Simulation summary

Formula & Symmetry & Case & Method & Remark & Calculated VBM–CBM gap [eV] & measured \\
\hline
IrPt₂Cu₃ & Pmmm & - & PBEsol+SOC & - & 0.00 & - \\
ZrWV₂C₄ & C2/m & - & HSE06 & - & 0.00 & - \\
GdAgS2 & I41md & - & HSEsol & - & 1.79 & - \\
CoAl₂SeO₈ & Cmmm & - & HSE06 & - & 1.82 & - \\
stannite CZGeS & - & +1.5% shear strain between [001] and [100] & SOGGA & - & 0.45 & unstrained Cu2ZnGeS4 (stannite, I-42m): band gap = 2.25 eV (300 K, direct) \\
Lu₂IrCo & P4/mmm & at 10 GPa & r2SCAN & - & 0.00 & - \\
MgSnBi₂ & I4̄2d & at 3 GPa & TPSS & - & 0.00 & - \\
Cu₂CdSnS₄ (copper cadmium tin sulphide) & Pmm2 & - & MVS & - & 0.18 & Cu2CdSnS4 (I-42m): optical gap = 1.37 eV \\
C14H4S12 & P21 & -2.4% uniaxial strain along [100] & HSE06+D3 & doubtful: the k-points may have missed a band edge, or a crossing of bands & 2.18 & - \\
Pt₅Ag & P4/mmm & - & HSE06 & - & 0.00 & - \\
C₄H₁₂Br₄CuN₂ & C2/c & at 3 GPa & HSE06+D3 & - & 2.07 & - \\
TiV2CN2 & I4/mmm & - & r2SCAN & - & 0.00 & - \\
SrHfGe₂O₆ & F4̄3m & - & r2SCAN & - & 2.70 & - \\
NbCr3Al2C2 & P3m1 & -1% biaxial strain in the (0001) plane & HSE06 & - & 0.00 & - \\
SO₂ (sulfurous anhydride) & Aea2 & - & evGW0@r2SCAN & - & 7.50 & - \\
Sr₃CdPtO₆ & R3̄c & - & PBEsol & - & 2.05 & - \\
C₁₆H₈N₂ & P1̄ & - & r2SCANh & - & 2.15 & - \\
C6H12P2O8 & P-1 & - & DD-r2SCANH & - & 4.92 & - \\
CuAuLi₈ & I4₁/a & +1% biaxial strain in the (001) plane, other dimensions held & LDA+SOC & - & 0.00 & - \\
BaVAsO₆ & P3̄1m & - & B1WC & - & 3.03 & - \\
PbHfS3 & R-3 & - & LDA & - & 1.13 & - \\
SnGe5SeTe5 & Cm & - & mBJ & - & 0.66 & - \\
LiYO2 & P4/nmm & on the lattice of LiBiO2 & HSE06+D3 & - & 3.32 & - \\
Ga₃PNSb & P3m1 & - & PBEsol & - & 0.00 & - \\
Cu₂CdHfSe₄ & P1 & - & HSE06 & - & 0.87 & - \\
V₃PdCu & I4mm & +3% biaxial strain in the (001) plane, other dimensions held & PBEsol & - & 0.00 & - \\
BaCrS₂ & P4/nmm & spins up-up-down-down & HSE06 & - & 1.53 & - \\
Ag₃GeF₇ & R3m & +3% uniaxial strain along [11-20] & HSE06 & - & 2.58 & - \\
La₃Cu₂Zn₄ & C2/m & +2.4% shear strain between [100] and [010] & HSE06 & - & 0.00 & - \\
YScNb₂Si₂ & Ima2 & - & r2SCAN+SOC & - & 0.00 & - \\
CrB-type tungsten monoboride & - & -1.2% biaxial strain in the (001) plane & HSE03 & - & 0.00 & unstrained WB (β, orthorhombic Bf CrB-type, Cmcm): band gap = 0 eV (metallic, no gap) \\
Ge₂SnTe₄ & C2/m & -2.4% biaxial strain in the (001) plane, other dimensions held & r2SCAN & - & 0.00 & - \\